DFT results

Compound & Space group & System & Functional & Volume [Å³/atom] \\
\hline
Hf2CN & R-3m & - & DFT (PBEsol) & 11.8 \\
ScAl₃O₆ & Pm & - & DFT (PBEsol) & 14.6 \\
Zr₃N₂O₃ & Cmc2₁ & -0.75% biaxial strain in the (001) plane & r2SCAN meta-GGA & 14.3 \\
TaTi3Si2Ge2 & Pmmm & - & MACE-MPA-0 (machine-learned potential) & 15.8 \\